Q: What does r²SCAN give for a Ga atom (bonded to 5 O at 1.84 to 2.08 Å) in InGaZnO4 in a low-density amorphous state at 5.24 g/cm³ (undefected host, quenched structure no. 4) (remark: such values missed their lab check; a learned potential made the glass)?
A: The nuclear quadrupole coupling constant C_Q of ⁷¹Ga is 11.1 MHz and the EFG asymmetry parameter η is 0.69.